First-principles data

With PBE, we obtain for GeSc2Se4 (space group I-4m2, #119) a ρ of 4.767 g cm⁻³, a mean nearest-neighbor separation of 2.693 Å, an a-axis lattice constant of 5.512 Å, a c-axis length of 10.97 Å and a first-shell ⟨d⟩ at the Se site of 2.747 Å.
Calculations on Ge5As3 (space group Pm-3m, #221) with PBE yield a ρ of 6.072 g cm⁻³, a mean nearest-neighbor separation of 2.719 Å, an a-axis lattice constant of 5.438 Å and a first-shell ⟨d⟩ at the Ge site of 2.719 Å.